| formula | system | theory | quadrupole coupling eQVzz/h of ⁶⁷Zn [MHz] | net spin on the atom (in its Voronoi cell) [electrons] |
|---|---|---|---|---|
| zincite (ZnO) | defect pair of a Cu substitutional on Zn and a Li substitutional on Zn, charge -1, spin 1/2, about Cs symmetry, nucleus: Zn with 4 O at 1.94 to 1.99 Å, 3.13 Å from the atom with the most spin, mean of 2 alike | PBEsol on HSE06 geometries | -7.11 | 0.005 |